At the rVV10 level, a freestanding sheet of HfSe<sub>2</sub>Te<sub>2</sub>Zr (space group P2/m, no. 10) (2 monolayers) shows a cleavage energy E<sub>cl</sub> of 0.4 J m⁻².
At the vdW-DF2 level, AlIn<sub>4</sub>Sb<sub>5</sub> (space group R3m, no. 160) (remark: doubtful: it includes the strain energy of another functional's geometry) shows an E<sub>f</sub> of -0.1 eV atom⁻¹.
According to LDA, SSe<sub>3</sub>Ta<sub>2</sub> (space group P3m1, no. 156) has a D(E) averaged from about 0.4 eV below to about 0.4 eV above E<sub>F</sub> of 0.476 states/eV per atom.
At the PBE level, an Al dopant on a Si site in CoNi<sub>3</sub>Si<sub>8</sub> (space group Pm-3m, no. 221) (1/16 substitution) shows a lattice parameter along the a axis of 5.413 Å, a mean dopant–neighbour distance over the 4 closest atoms of 2.387 Å and a relative change in volume per atom of 0.439 %.
At the PET-MAD-S 1.6 (machine-learned potential) level, Sn<sub>3</sub>Te<sub>4</sub>Zn (space group Pm-3m, no. 221) shows a bulk modulus B<sub>0</sub> of 41 GPa.
At the PBEsol level, TaPbSe2 (space group P-6m2) shows a D(E) averaged from about 0.2 eV below to about 0.2 eV above E<sub>F</sub> of 0.434 states/eV per atom and a ⟨v<sub>F</sub>⟩ of 4.945 10⁵ m/s.
At the PET-OMAD-S (machine-learned potential) level, the (110) surface of chalcopyrite CuInSe2 (space group I-42d) (4.2 Å film) shows a surface formation energy of 0.3 J m⁻².
According to PBEsol, Nb substituting for Mo in MoGeSi (space group I4mm) (1 in 9) has a substitution energy E<sub>sub</sub> of -0.1 eV.
According to HSE06@PBE, a (11-20) slab of O<sub>2</sub>PbSn (space group R3m, no. 160) (5.7 Å thick) has a calculated E<sub>g</sub>^dir of 1.899 eV.
At the r2SCAN+SOC level, a (101) surface slab of CoMo (~8 Å thick ({111} of the parent cubic lattice), outermost Co replaced by Ni) shows a D(E) averaged from about 0.2 eV below to about 0.2 eV above E<sub>F</sub> of 0.772 states/eV per atom.
At the LDA level, a freestanding sheet of PtS<sub>2</sub>Se<sub>2</sub>Sn (space group P2/m, no. 10) (layer number N = 1) (remark: doubtful: it includes the strain energy of another functional's geometry) shows an E<sub>f</sub> of -0.4 eV atom⁻¹.
According to PBEsol, a (100) slab of Co<sub>6</sub>Ir (space group C2/m, no. 12) (4.1 Å thick) has a magnetic moment per atom of 1.5 μB per atom.
At the PBEsol level, Al<sub>2</sub>In<sub>3</sub>P<sub>4</sub>Sb (space group Cm, no. 8) shows an isotropic aggregate V<sub>P</sub> of 5.085 km/s, an isotropic aggregate V<sub>S</sub> of 2.789 km/s and a Debye temperature from elastic wave velocities of 317.5 K.
At the r2SCAN+rVV10 level, a freestanding sheet of GeMgO<sub>4</sub>Sn<sub>2</sub> (space group Pm, no. 6) (2 monolayers) shows a m<sub>e</sub>* of 0.46 m_0.
At the HSE06 level, a freestanding sheet of Ge<sub>4</sub>S<sub>5</sub>Se<sub>3</sub> (remark: doubtful: the step to a band edge, which was taken from another method's bands, may not hold here) shows an EA of 5.4 eV.
According to PBE, In<sub>3</sub>P<sub>2</sub>Sb (space group C222<sub>1</sub>, no. 20) has an E<sub>f</sub> of -0.2 eV atom⁻¹.